Mg₂TaN₃ [No. 36] (temperature: 300, mass of: Ta, mass: 24.3) was studied in Boltzmann equation in r2SCAN+rVV10, with Ta's mass set to 24.3, where its r2SCAN Boltzmann-transport lattice thermal conductivity κ_lat at room temperature, averaged over x, y and z, with the mass of one element artificially changed equals 50.55 W/m-K, its lattice thermal conductivity along the most conductive direction at room temperature (BTE, r2SCAN, atomic mass of one element changed) equals 58.90 W/m-K, its lowest directional κL at room temperature (r2SCAN, phonon BTE, mass of one element altered) equals 44.27 W/m-K, its ratio of κph along the most conductive direction to that along the least conductive at room temperature with one element assigned a different mass (Boltzmann transport, r²SCAN meta-GGA) equals 1.33, its direction-averaged κL at room temperature without isotope scattering (r2SCAN phonon BTE, modified atomic mass for one element) equals 53.90 W/m-K and its average frequency-normalised phonon broadening at room temperature from Boltzmann transport in r2SCAN with a modified mass for one element equals 0.55 %. Within Boltzmann equation in r2SCAN, with Ge's mass set to 28.1, wurtzite-derived MgGeN₂ (temperature: 300, mass of: Ge, mass: 28.1) is found to have a r2SCAN Boltzmann-transport lattice thermal conductivity κ_lat at room temperature, averaged over x, y and z, with the mass of one element artificially changed of 77.21 W/m-K, a lattice thermal conductivity along the most conductive direction at room temperature (BTE, r2SCAN, atomic mass of one element changed) of 78.48 W/m-K, a lowest directional κL at room temperature (r2SCAN, phonon BTE, mass of one element altered) of 76.47 W/m-K, a ratio of κph along the most conductive direction to that along the least conductive at room temperature with one element assigned a different mass (Boltzmann transport, r²SCAN meta-GGA) of 1.03, a direction-averaged κL at room temperature without isotope scattering (r2SCAN phonon BTE, modified atomic mass for one element) of 83.28 W/m-K and an average frequency-normalised phonon broadening at room temperature from Boltzmann transport in r2SCAN with a modified mass for one element of 0.35 %. ordered Mg₀.₈Zn₀.₂O [No. 12] (temperature: 300, mass of: Zn, mass: 24.3) was studied in Boltzmann equation in r2SCAN, with Zn's mass set to 24.3, where its r2SCAN Boltzmann-transport lattice thermal conductivity κ_lat at room temperature, averaged over x, y and z, with the mass of one element artificially changed equals 29.77 W/m-K, its lattice thermal conductivity along the most conductive direction at room temperature (BTE, r2SCAN, atomic mass of one element changed) equals 34.24 W/m-K, its lowest directional κL at room temperature (r2SCAN, phonon BTE, mass of one element altered) equals 24.98 W/m-K, its ratio of κph along the most conductive direction to that along the least conductive at room temperature with one element assigned a different mass (Boltzmann transport, r²SCAN meta-GGA) equals 1.37, its direction-averaged κL at room temperature without isotope scattering (r2SCAN phonon BTE, modified atomic mass for one element) equals 31.40 W/m-K and its average frequency-normalised phonon broadening at room temperature from Boltzmann transport in r2SCAN with a modified mass for one element equals 1.02 %. Zn₂Ge₂AsP₃ [No. 5] (temperature: 300, mass of: Ge, mass: 28.1) was studied in Boltzmann equation in r2SCAN, with Ge's mass set to 28.1, where its r2SCAN Boltzmann-transport lattice thermal conductivity κ_lat at room temperature, averaged over x, y and z, with the mass of one element artificially changed equals 22.17 W/m-K, its lattice thermal conductivity along the most conductive direction at room temperature (BTE, r2SCAN, atomic mass of one element changed) equals 24.68 W/m-K, its lowest directional κL at room temperature (r2SCAN, phonon BTE, mass of one element altered) equals 19.50 W/m-K, its ratio of κph along the most conductive direction to that along the least conductive at room temperature with one element assigned a different mass (Boltzmann transport, r²SCAN meta-GGA) equals 1.27, its direction-averaged κL at room temperature without isotope scattering (r2SCAN phonon BTE, modified atomic mass for one element) equals 22.94 W/m-K and its average frequency-normalised phonon broadening at room temperature from Boltzmann transport in r2SCAN with a modified mass for one element equals 0.76 %. Within Boltzmann equation in r2SCAN, with V's mass set to 92.9, scheelite GdVO₄ (temperature: 300, mass of: V, mass: 92.9) (remark: without scattering by spins) is found to have a r2SCAN Boltzmann-transport lattice thermal conductivity κ_lat at room temperature, averaged over x, y and z, with the mass of one element artificially changed of 6.61 W/m-K, a lattice thermal conductivity along the most conductive direction at room temperature (BTE, r2SCAN, atomic mass of one element changed) of 7.08 W/m-K, a lowest directional κL at room temperature (r2SCAN, phonon BTE, mass of one element altered) of 5.66 W/m-K, a ratio of κph along the most conductive direction to that along the least conductive at room temperature with one element assigned a different mass (Boltzmann transport, r²SCAN meta-GGA) of 1.25, a direction-averaged κL at room temperature without isotope scattering (r2SCAN phonon BTE, modified atomic mass for one element) of 6.64 W/m-K and a r2SCAN phonon thermal conductivity in the a direction at room temperature from Boltzmann transport theory with one element's mass artificially altered of 7.08 W/m-K. Within Boltzmann equation in r2SCAN, with P's mass set to 74.9, Mg2Sn2As3P [C2] (temperature: 300, mass of: P, mass: 74.9) is found to have a r2SCAN Boltzmann-transport lattice thermal conductivity κ_lat at room temperature, averaged over x, y and z, with the mass of one element artificially changed of 13.61 W/m-K, a lattice thermal conductivity along the most conductive direction at room temperature (BTE, r2SCAN, atomic mass of one element changed) of 14.95 W/m-K, a lowest directional κL at room temperature (r2SCAN, phonon BTE, mass of one element altered) of 12.62 W/m-K, a ratio of κph along the most conductive direction to that along the least conductive at room temperature with one element assigned a different mass (Boltzmann transport, r²SCAN meta-GGA) of 1.18, a direction-averaged κL at room temperature without isotope scattering (r2SCAN phonon BTE, modified atomic mass for one element) of 13.88 W/m-K and an average frequency-normalised phonon broadening at room temperature from Boltzmann transport in r2SCAN with a modified mass for one element of 0.67 %. Within Boltzmann equation in r2SCAN, with Bi's mass set to 74.9, BiSbO5 [P212121] (temperature: 300, mass of: Bi, mass: 74.9) is found to have a r2SCAN Boltzmann-transport lattice thermal conductivity κ_lat at room temperature, averaged over x, y and z, with the mass of one element artificially changed of 2.53 W/m-K, a lattice thermal conductivity along the most conductive direction at room temperature (BTE, r2SCAN, atomic mass of one element changed) of 2.74 W/m-K, a lowest directional κL at room temperature (r2SCAN, phonon BTE, mass of one element altered) of 2.35 W/m-K, a ratio of κph along the most conductive direction to that along the least conductive at room temperature with one element assigned a different mass (Boltzmann transport, r²SCAN meta-GGA) of 1.17, a direction-averaged κL at room temperature without isotope scattering (r2SCAN phonon BTE, modified atomic mass for one element) of 2.54 W/m-K and an average frequency-normalised phonon broadening at room temperature from Boltzmann transport in r2SCAN with a modified mass for one element of 2.20 %. Within Boltzmann equation in r2SCAN, with As's mass set to 31, BaNb₂O₃(AsO₄)₂ [No. 167] (temperature: 300, mass of: As, mass: 31.0) is found to have a r2SCAN Boltzmann-transport lattice thermal conductivity κ_lat at room temperature, averaged over x, y and z, with the mass of one element artificially changed of 1.23 W/m-K, a lattice thermal conductivity along the most conductive direction at room temperature (BTE, r2SCAN, atomic mass of one element changed) of 1.31 W/m-K, a lowest directional κL at room temperature (r2SCAN, phonon BTE, mass of one element altered) of 1.07 W/m-K, a ratio of κph along the most conductive direction to that along the least conductive at room temperature with one element assigned a different mass (Boltzmann transport, r²SCAN meta-GGA) of 1.23, a direction-averaged κL at room temperature without isotope scattering (r2SCAN phonon BTE, modified atomic mass for one element) of 1.23 W/m-K and an average frequency-normalised phonon broadening at room temperature from Boltzmann transport in r2SCAN with a modified mass for one element of 5.55 %.